{"formula": "bilayer α-In2Se3 with oppositely polarized layers (tetrahedral sides outward) sliding from AbBcA BaCcB into AbBcA CbAaC registry", "case": "P = 0.5 GPa along the layer normal, ABC notation starting at the bottom, uppercase for anion sites", "xc": "optB86b-vdW", "remark": "the same calculation in r2SCAN+rVV10 missed its lab check; a layer's own planes slip at some shifts, so it may keep its form only by symmetry; sensitive to the choice of valence shells", "width of a shear domain wall (Frenkel-Kontorova model) [nm]": 2.85}
{"formula": "antiparallel SnS2 bilayer undergoing an interlayer translation from the AbC AcB to the AbC BaC registry", "case": "P = 8 GPa along the layer normal, ABC notation starting at the bottom, uppercase for anion sites", "xc": "optB86b-vdW", "remark": "the same calculation in r2SCAN+rVV10 missed its lab check; sensitive to the choice of valence shells", "width of a shear domain wall (Frenkel-Kontorova model) [nm]": 1.58}